Simulation summary

At the r²SCAN+rVV10 level, (1-ethyl-1,4-cyclohexadiene)(ethylbenzene)ruthenium adsorbed on a full inhibitor layer of (dimethylamino)trimethylsilane (bound by SiMe3(NMe2) + H* → SiC3H9* + C2H7N; 2.8 per nm²), less one molecule per cell, on amorphous SiO2 surface with an OH density of 4.1 nm⁻² (slab cell with a surface area of 1.45 nm²) (remark: one patch of a glass that a learned potential made; the slab has a lower form) shows a shortest distance from the molecule's H to the surface's Si of 3.06 Å, a height of the precursor's Ru above the undisturbed layer's top heavy atom of 1.3 Å and a net Bader charge of the adsorbed molecule of 0.00 e.